First-principles data

Q: What does RPBE ΔSCF on r2SCAN+rVV10 geometries give for a surface Mo atom (bonded to 10 Mo, and to N of the adsorbate; level with the adsorbate-free surface's top heavy atom) beside intact adsorbed trisilylamine on clean Mo(110) (θ = 0.89 nm⁻²) (remark: its lab check passed, but had no case like this; partly dissociated, with a bond stretched by over 18%; at best metastable, as a reacted form is lower)?
A: The Mo 3d5/2 core-level binding energy (CLBE, Fermi-level reference, aligned to one measured peak) is 227.82 eV and the ΔE_B(Mo 3d5/2) relative to the substrate line is -0.08 eV.